SrBaNBr (R-3m); DD-PBE0; calculated direct band gap: 2.859 eV
MgCdZn2S4 (Cm), +2.4% biaxial strain in (001), no Poisson relaxation; DFT (PBEsol); lowest zone-center optical phonon frequency (negative if imaginary): 60.01 1/cm; average high-frequency dielectric constant: 5.639; mean long-wavelength refractive index: 2.375